1. (Ga, Gd) co-doped layered hexagonal AlN with 4.17% Ga and 4.17% Gd on the cation sites, layers held flat, 0 GPa, Al44Ga2Gd2N48 quasirandom supercell, single configuration: HSE06 on r2SCAN+rVV10 geometries (remark: not checked against measurements; 4f levels left out) highest filled level relative to the wurtzite phase's (aligned at the anions) 1.13 eV, lowest empty level relative to the wurtzite phase's (aligned at the anions) 0.17 eV
2. (Mg, Sn) co-doped layered hexagonal GaN with 25% Mg and 25% Sn on the cation sites, layers held flat, 0 GPa, Ga24Mg12Sn12N48 quasirandom supercell, single configuration: HSE06 on r2SCAN+rVV10 geometries (remark: not checked against measurements) highest filled level relative to the wurtzite phase's (aligned at the anions) 0.36 eV, lowest empty level relative to the wurtzite phase's (aligned at the anions) 0.13 eV